First-principles data

oxygen dangling bond (two hafnium neighbors) with added hydrogen close to the interface of amorphous HfO2 on single-layer WSe2, 1.4 Å deep in a-HfO2, measured from interface 2 by r²SCAN+rVV10 (remark: one site in one model; a lower structure may be missing; not checked against measurements) -> binding energy (positive if bound) relative to interstitial H 5.3 Å into the amorphous HfO2 (Fermi level at the VBM of monolayer WSe2) 1.22 eV, binding energy (positive if bound) relative to interstitial H 5.3 Å into the amorphous HfO2 (Fermi level at mid-gap of monolayer WSe2) 1.22 eV, binding energy (positive if bound) relative to interstitial H 5.3 Å into the amorphous HfO2 (Fermi level at the CBM of monolayer WSe2) 0.97 eV